Computed values

hydrogen interstitial (H_i) in amorphous Ga2O3, 32 sites able to capture electrons sampled, EF − E_CBM = 0; DD-PBE0 (remark: a learned potential made the glass); share of sites most stable in charge state -1 100 %
hydrogen interstitial in low-density a-InGaZnO4 with a density of 4.75 g cm⁻³, 32 sites able to capture electrons sampled, EF − E_CBM = 0; DD-PBE0 (remark: a learned potential made the glass); share of sites most stable in charge state -1 94 %; share of sites most stable in charge state +1 6 %
H-occupied O vacancy in amorphous Ga-Zn oxide with Ga:Zn = 1:1, 24 sites able to capture electrons sampled, EF − E_CBM = 0; HISS (remark: a learned potential made the glass; not checked against measurements); share of sites most stable in charge state -1 71 %; share of sites most stable in charge state +1 29 %